First-principles data

AFQMC on cohesion (with the RPA's size correction) predicts that Cu2GeTeS2 (#44) has an E_coh (AFQMC) of 3.603 eV/atom and a correlation share of E_coh of 53 %.
r2SCAN gives AgZnGaS3 (#8) a compression modulus of 71 GPa.